Computed values

Compound & Symmetry & System & Method & Remark & Result \\
\hline
trigonal CuIn$_{2}$Ni$_{2}$(11-20) & P3m1 & film thickness 6.3 Å & r²SCAN+rVV10 & - & electronic density of states near the Fermi level (within about 0.2 eV) 0.599 states/eV per atom \\
Cu$_{2}$LaP$_{2}$ & - & thin (10-11)-oriented layer, roughly 12 angstroms thick, using the ordered phase's crystallographic axes, outermost lanthanum atoms replaced by gadolinium & r²SCAN & - & electronic density of states near the Fermi level (within about 0.2 eV) 0.532 states/eV per atom; spin polarisation of the electronic states near the Fermi level -1.89 %; largest atomic spin magnetic moment 6.809 μ_B \\
Au5Ag4Ge & P4/mmm & - & PBEsol & - & electronic density of states near the Fermi level (within about 0.2 eV) 0.309 states/eV per atom \\
triclinic AgC$_{2}$S$_{2}$O$_{6}$F$_{6}$ (silver(II) triflate) & P-1 & ultrathin sheet, 1 monolayer & r²SCAN+D3(BJ) & - & electronic density of states near the Fermi level (within about 0.2 eV) 0.128 states/eV per atom \\
MgSn2Sb2 & Cmc21 & - & SG4 & doubtful & electronic density of states near the Fermi level (within about 0.2 eV) 0.208 states/eV per atom \\
hexagonal GaMg$_{2}$(10-10) & P-62m & film thickness 9.4 Å & vdW-DF2 & - & electronic density of states near the Fermi level (within about 0.2 eV) 0.331 states/eV per atom \\
tetragonal FeNi$_{2}$Pt(100) & I-4m2 & film thickness 3.6 Å & r²SCAN & - & electronic density of states near the Fermi level (within about 0.2 eV) 0.924 states/eV per atom; spin polarisation of the electronic states near the Fermi level -63.53 %; largest atomic spin magnetic moment 3.390 μ_B \\
orthorhombic Ga$_{2}$Hf(100) & Cmmm & film thickness 7.9 Å & TM & - & electronic density of states near the Fermi level (within about 0.2 eV) 0.560 states/eV per atom \\
hexagonal GaSn$_{2}$Y$_{6}$(10-10) & P-62m & film thickness 14.2 Å & BEEF-vdW & - & electronic density of states near the Fermi level (within about 0.2 eV) 1.507 states/eV per atom \\
Zr3CuAl3Si2 & P-62m & - & r²SCAN & - & electronic density of states near the Fermi level (within about 0.2 eV) 0.321 states/eV per atom \\
InAlBSb3 & Imm2 & - & PBEsol & - & electronic density of states near the Fermi level (within about 0.2 eV) 0.075 states/eV per atom; shear modulus (VRH average) 27.84 GPa; aggregate Young's modulus Y (VRH) 72.19 GPa; ν$_{H}$ 0.296; empirical Vickers hardness estimate 4.204 GPa; polycrystalline P-wave velocity 4.233 km/s \\
rhombohedral AlCaGaIr(11-20) & R3m & film thickness 12.8 Å & vdW-DF-cx & - & electronic density of states near the Fermi level (within about 0.2 eV) 0.458 states/eV per atom \\
tetragonal Ag$_{2}$Au$_{3}$ & P4/m & - & LDA & - & electronic density of states near the Fermi level (within about 0.2 eV) 0.253 states/eV per atom \\
tetragonal Co$_{2}$Pt$_{3}$(110) & I4/mmm & film thickness 7.6 Å & r²SCAN & - & electronic density of states near the Fermi level (within about 0.2 eV) 0.913 states/eV per atom; spin polarisation of the electronic states near the Fermi level -46.84 %; largest atomic spin magnetic moment 2.231 μ_B \\
PdNiAu2Sn6 & P21/c & (010) surface, 9.6 Å film & PBEsol & - & electronic density of states near the Fermi level (within about 0.2 eV) 0.491 states/eV per atom \\
MoNb$_{4}$ & - & thin (110)-oriented layer, approximately 10 Å thick, {310} in cubic notation, with tantalum replacing the outermost niobium & HSEsol & - & electronic density of states near the Fermi level (within about 0.2 eV) 0.757 states/eV per atom \\
AuCu2Zn & I4/mmm & - & PBEsol+D3 & - & electronic density of states near the Fermi level (within about 0.2 eV) 0.287 states/eV per atom; mean Fermi speed 11.57 10⁵ m/s \\
CoGaMnNb & - & thin (110)-oriented layer, with a thickness of about 10 Å & PBEsol & - & electronic density of states near the Fermi level (within about 0.2 eV) 0.648 states/eV per atom; spin polarisation of the electronic states near the Fermi level -26.77 %; largest atomic spin magnetic moment 3.116 μ_B \\
tetragonal Bi$_{4}$Ni(100) & P4/nbm & film thickness 6.5 Å & HISS+SOC & - & electronic density of states near the Fermi level (within about 0.2 eV) 0.471 states/eV per atom \\
tetragonal AgCuScY(110) & P4mm & film thickness 9.5 Å & r²SCAN+SOC & - & electronic density of states near the Fermi level (within about 0.2 eV) 0.819 states/eV per atom \\
BaFeSi$_{3}$ & - & thin (100)-oriented layer, roughly 8 angstroms thick, using the ordered phase's crystallographic axes, outermost iron atoms replaced by copper & HSE06 & - & electronic density of states near the Fermi level (within about 0.2 eV) 0.334 states/eV per atom \\
tetragonal AuMgZn$_{2}$ & I-4m2 & - & LDA & - & electronic density of states near the Fermi level (within about 0.2 eV) 0.249 states/eV per atom; mean Fermi speed 10.87 10⁵ m/s \\
monoclinic ordered WSe$_{0.5}$Te$_{1.5}$ & Pm & ultrathin sheet, 4 ML & r²SCAN-L & - & electronic density of states near the Fermi level (within about 0.2 eV) 0.182 states/eV per atom \\
rhombohedral Ag$_{2}$Br$_{6}$Tc & R-3 & - & MS-B86bl & - & electronic density of states near the Fermi level (within about 0.2 eV) 1.056 states/eV per atom \\